DFT (r2SCAN) gives Co₂SrGeN (Cmcm) a density of states within about 0.2 eV of the Fermi energy of 0.480 states/eV per atom.
SCAN0 gives a neutral Sn-on-Pb antisite (SnPb) (site 1 of 4) in Sn₃Pb₅S₈ (Pmm2) (simulation box of 32 atoms) (remark: doubtful: the cells may differ in a second way, such as a distortion that only some of them made, so their differences needn't come from the stated change) a calculated max. energy gap near E_F of 1.183 eV and a calculated electronic gap between occupied and empty levels of 1.183 eV.
DFT-PBEsol gives chalcopyrite SnCdSb₂ a crystal density of 5.749 g cm⁻³, an average nearest-neighbor distance of 2.805 Å, a lattice constant a of 6.517 Å, a lattice constant c of 12.91 Å and a Cd–neighbour distance averaged over the 4 closest atoms of 2.797 Å.
DFT (LDA) predicts that ordered Al₁.₅Ga₀.₅Te₅ (P1) (remark: doubtful: it includes the strain energy of another functional's geometry) has a formation energy referenced to the C2/m phases of Al₂Te₅ and Ga₂Te₅ of 1.166 meV atom⁻¹.
DFT (r2SCAN) predicts that a Cr substitutional on Ag (CrAg) in delafossite silver aluminum oxide (R3̄m) (x_Cr = 14.3%) has a lattice constant a of 2.878 Å, a lattice constant c of 18.32 Å, a mean dopant–neighbour distance over the 2 closest atoms of 2.026 Å and a per-atom volume change ΔV/V_0 of -0.461 %.
DFT (r2SCAN) predicts that neutral F in an interstitial position (Fᵢ) in Ba₄P₂S (I4₁/amd) (simulation box of 28 atoms) has a total spin moment m_s of the cell of 1 Bohr magnetons.
DFT-PBEsol gives ordered Hf₀.₅Ti₀.₅N (C2/m) a density of states within about 0.4 eV of the Fermi energy of 0.379 states/eV per atom.
DFT (r2SCAN) predicts that ReTl₂Cl₂Br₄ (001) (C2/m) (film thickness 17.7 Å) (remark: not the ground state) has a maximum atom-resolved spin moment of 2.034 Bohr magnetons.
PET-OMat-S (machine-learned potential) gives Cu₃CoAlTa (R3m) an atomic volume of 13.1 Å³ per atom.
DFT (r2SCAN) gives the neutral P self-interstitial (Pᵢ) in Mo₂P₃ (P6̄m2) (simulation box of 35 atoms) a density of states within about 0.4 eV of the Fermi energy of 0.334 states/eV per atom.
DFT-PBEsol predicts that an As substitutional on O (AsO) (site 1 of 3) in α-lanthanum metaborate (1 out of 36) has a total spin moment m_s of the cell of 1 Bohr magnetons and a maximum atom-resolved spin moment of 0.261 Bohr magnetons.
BEEF-vdW gives a neutral Al vacancy (VAl) in Al₃Pd₂La (P6/mmm) (36-atom cell, μ_i = μ_i(pure element)) (remark: doubtful: it includes the strain energy of another functional's geometry) an E_f of 1.82 eV.
PET-OMat-S (machine-learned potential) predicts that barium titanium selenide (112̄0) (P3m1) (film thickness 6.8 Å) has a specific surface energy of -0.22 J m-2.
hybrid DFT (HSE06) predicts that titanium(II) sulfide (112̄0) (P6₃/mmc) (film thickness 14.4 Å) has a calculated energy band gap of 0.00 eV.
DFT-PBEsol predicts that a Bi substitutional on Sb (BiSb) (8-fold site) in uranium diantimonide (P4/nmm) (1 out of 16) has a substitutional energy of 0.49 eV.
DFT-PBEsol predicts that a Ni substitutional on Co (NiCo) (site 2 of 2) in Pt₂Co₄MoTa (Amm2) (1 out of 16) (remark: doubtful: the cells may be in different spin or electronic states, so their differences needn't come from the stated change) has a density of states within about 0.4 eV of the Fermi energy of 0.829 states/eV per atom, a degree of spin polarisation around E_F of 0.88 %, a total spin moment m_s of the cell of 0.224 Bohr magnetons and a maximum atom-resolved spin moment of 0.618 Bohr magnetons.
DFT-PBEsol predicts that neutral N in an interstitial position (Nᵢ) in Cr₅S₈ (C2/m) (simulation box of 26 atoms) (remark: not the ground state) has a density of states within about 0.4 eV of the Fermi energy of 0.475 states/eV per atom, a degree of spin polarisation around E_F of 33.24 %, a total spin moment m_s of the cell of 23 Bohr magnetons and a maximum atom-resolved spin moment of 2.396 Bohr magnetons.
DFT (r2SCAN) predicts that Ru₃HfC (R3̄m) has a lattice constant a of 5.740 Å, a lattice constant c of 7.033 Å, a crystal density of 12.26 g cm⁻³, an average nearest-neighbor distance of 2.198 Å and a Hf–neighbour distance averaged over the 12 closest atoms of 2.870 Å.
optB88-vdW gives a neutral Mg vacancy (VMg) in GaPt₂Mg (I4/mmm) (simulation box of 32 atoms) a density of states within about 0.4 eV of the Fermi energy of 0.230 states/eV per atom.
r2SCAN+D3(BJ) gives an isolated sheet of Bi₂BaF₁₂ (P1̄) (1-layer slab) an enthalpy of formation of -2.48 eV/atom.
r2SCAN+D3(BJ) gives a neutral Br vacancy (1-fold site) in NbOBr3 (P-421m) (40-atom cell) an average outward breathing displacement of the defect's nearest neighbours of 0.516 Å and a largest displacement of a host atom of 0.554 Å.
hybrid DFT (HSE06) gives CdMg₂N₂ (110) (I4/mmm) (film thickness 4.4 Å) (remark: doubtful: it includes the strain energy of another functional's geometry) a specific surface energy of 0.58 J m-2.
DFT (r2SCAN) predicts that Cu substituting for Hf in cotunnite HfO2 (Pnma) (25% Cu) has a lattice constant a of 5.830 Å, a lattice constant b of 3.268 Å, a lattice constant c of 6.257 Å, a mean dopant–neighbour distance over the 9 closest atoms of 2.316 Å and a per-atom volume change ΔV/V_0 of -0.094 %.
hybrid DFT (HSE06) predicts that an I substitutional on Te (ITe) (next to 1 Be and 3 Hg) in Hg₃BeTe₄ (Amm2) (1 out of 16) has a substitutional energy of 0.68 eV.
DFT (r2SCAN) predicts that La₂AsSe (I4₁/amd) has a lattice constant a of 6.147 Å, a lattice constant c of 12.32 Å, a crystal density of 6.158 g cm⁻³, an average nearest-neighbor distance of 3.040 Å and a smallest interatomic separation of 3.028 Å.
rVV10 gives an isolated sheet of TlGeF₂Br (P2₁/m) (1-layer slab) (remark: doubtful: the cell may not be fully relaxed) a CBM depth below vacuum of 2.99 eV.
LAK gives an O substitutional on N (ON) (site 3 of 4) in In₆N₄PAs (P3m1) (1 out of 12) (remark: doubtful) a total spin moment m_s of the cell of 0.011 Bohr magnetons and a maximum atom-resolved spin moment of 0.002 Bohr magnetons.
hybrid DFT (HSE06) gives a neutral Mo vacancy (VMo) (site 2 of 3) in molybdenum ditelluride (P6̄m2) (simulation box of 48 atoms) (remark: doubtful: the k-points may have missed a band edge, or a crossing of bands) a calculated electronic gap between occupied and empty levels of 0.055 eV.
hybrid DFT (HSE06) gives a neutral Rh-on-Ir antisite (RhIr) in Rh₃IrCa₂ (R3̄m) (24-atom cell, μ_i = μ_i(pure element)) (remark: doubtful: it includes the strain energy of another functional's geometry) an E_f of -0.03 eV.
SCAN gives a neutral Se vacancy (VSe) (next to 1 Ga and 3 Rh) in a sheet of GaRhSe₃ (simulation box of 20 atoms) a calculated max. energy gap near E_F of 0.838 eV and a calculated electronic gap between occupied and empty levels of 0.838 eV.
DFT (r2SCAN) gives a Ti substitutional on vanadium (Ti_V) in tetragonal zircon BVO (I4₁/amd) (1 out of 6) a substitutional energy of 0.85 eV.
DFT-PBEsol gives a neutral Te-on-Ge antisite (TeGe) (site 1 of 4) in copper germanium telluride (P1) (simulation box of 24 atoms) a density of states within about 0.4 eV of the Fermi energy of 0.309 states/eV per atom.